Computed values

* 2H-MoS2 (P63/mmc), C on S's site next to a vacancy of S, 2H polytype, at the measured lattice, charge -2, C3v symmetry, local vibrational mode: the 2nd highest of 2: r2SCAN proportion of the vibrational mode's kinetic energy localised on the carbon of the defect 0.67, maximum kinetic energy distribution (KED) fraction among the 3 molybdenum atoms 1.97 Å from the defect's carbon 0.07, fraction of the mode's kinetic energy on a Mo atom 1.97 Å from the defect's C atom (2nd largest fraction among 3 such atoms) 0.07, 3rd largest fractional contribution to the mode kinetic energy among the 3 Mo neighbors 1.97 Å away from the C of the defect 0.07, polar angle θ of the displacement relative to c (defect C) 0 degrees
* monoclinic hafnia (P2_1/c), N interstitial defect adjacent to a H interstitial defect (N_{i}–H_{i}), charge +2, C1 symmetry, local vibrational mode: the 3rd highest of 4, a bend or wag of H across its bond to N: r2SCAN (remark: the structure may be metastable in r2SCAN) proportion of the vibrational mode's kinetic energy localised on the hydrogen of the defect 0.88, proportion of the vibrational mode's kinetic energy localised on the nitrogen of the defect 0.06, normalized kinetic energy distribution (KED) weight in the mode for a neighboring O atom 1.44 Å away from the defect's N 0.04